DFT results

Task: estimate the r²SCAN result for SnCa (#63) (cell parameters taken from BaSn).
Answer: density of states within about 0.2 eV of the Fermi energy 0.403 states/eV per atom, mean Fermi velocity ⟨vF⟩ 4.165 10⁵ m/s, Drude ħω_p (rms average over x, y and z) 2.437 eV and direction-averaged ρλ 42.82 10⁻¹⁶ Ω m²